Calculated properties

compound & space group & case & method & remark & result \\
\hline
sellaite (MgF2) & - & Ge_Mg & G0W0 from r2SCAN + r2SCAN relaxation energies & the host's gap may be too narrow; not converged with the cell's size; not checked against measurements & (0/-) charge transition level above the VBM 11.20 eV \\
Zn substitutional at the Sn site of freestanding single-layer 1T-SnSe2 & - & - & r2SCAN+rVV10 & one charge is never the lowest in HSE06 (negative U); such values missed their lab check & (0/-) charge transition level above the VBM 1.10 eV; (0/-) charge transition level below the CBM 0.01 eV; (0/-1) charge transition level relative to the vacuum level -5.24 eV; (-/2-) charge transition level above the VBM 1.30 eV; (-/2-) charge transition level below the CBM -0.20 eV; (-1/-2) charge transition level relative to the vacuum level -5.03 eV \\
an extra Mo atom in organosilicate glass (SiCOH) with CH2 as a quarter of its bridges & - & mean over cells' lowest sites & DD-PBE0 on r2SCAN geometries & not checked against measurements; the glass is a bond-switching model & (3+/2+) charge transition level above the VBM 0.78 eV; (2+/+) charge transition level above the VBM 3.38 eV \\
AlN & - & Va_Al, spin magnetic moments of 2 and 3 μB in charge states +1 and 0, respectively & DD-r2SCAN & may be a broken-symmetry spin state & (+/0) charge transition level above the VBM 1.66 eV; (+/0) charge transition level below the CBM 4.99 eV \\
ZnTe & F-43m & Sb on Zn's site & G0W0 from r2SCAN + r2SCAN+rVV10 relaxation energies & spin-orbit coupling matters here, and is left out; a charge may not be stable; not converged with the cell's size; not checked against measurements & (2+/+) charge transition level above the VBM 0.18 eV; (-/2-) charge transition level above the VBM 2.46 eV \\
C & Fd-3m & interstitial Cr & DD-RSH-CAM & a lower state may be missing; less sure for a partly filled d or f shell; a charge may not be stable; this method missed its lab check & (-/2-) charge transition level above the VBM 5.51 eV; (-/2-) charge transition level below the CBM 0.05 eV \\
N_O in amorphous In-Ga-Zn-O (In:Ga:Zn = 1:3:2) & - & in place of an O atom that had three Ga nearest neighbors at 1.85, 1.87 and 1.89 Å & HSE & a learned potential made the glass; not checked against measurements, and a related check on crystals missed; one site in one model & (+/-) charge transition level above the VBM 1.34 eV \\
h-BN & P63/mmc, #194 & As_B & HSE & a charge may not be stable; the host's gap may be too narrow & (2+/+) charge transition level above the VBM 0.62 eV; (2+/+) charge transition level below the CBM 4.89 eV; (+/0) charge transition level above the VBM 0.85 eV; (+/0) charge transition level below the CBM 4.66 eV \\
Si & - & Sn_Si–Va_Si complex, lowest-energy structure taken separately for each charge & DD-r2SCAN & the spin is unsure & (+/0) charge transition level above the VBM 0.18 eV; ∂(ε(+1/0) − E_VBM)/∂P -4 meV/GPa; pressure coefficient of the (+1/0) transition level relative to the conduction band, as depth below the CBM -13 meV/GPa \\
In substituting for Ga in free-standing monolayer GaS & - & - & dielectric-dependent range-separated hybrid r2SCAN & such values missed their lab check & (0/-) charge transition level above the VBM 4.12 eV; (0/-) charge transition level below the CBM 0.17 eV; (0/-1) charge transition level relative to the vacuum level -3.22 eV \\
monoclinic HfO2 & P21/c & Sr on Hf's site next to interstitial H, net spin 1 μB at charge +2 and 0 μB at charge +1, in a metastable form at charge +1 & DD-r2SCAN & the host itself traps this carrier about as well & (2+/+) charge transition level above the VBM 0.86 eV; (2+/+) charge transition level below the CBM 5.72 eV \\
triclinic ordered Hf0.5Zr0.5O2 & P-1, #2 & Cr_Hf, alloy with an ordered atomic arrangement & r2SCAN with HSE06 band edges & less sure for a partly filled d or f shell; the host's gap may be too narrow; this method missed its lab check & (-/2-) charge transition level above the VBM 4.68 eV; (-/2-) charge transition level below the CBM 0.70 eV \\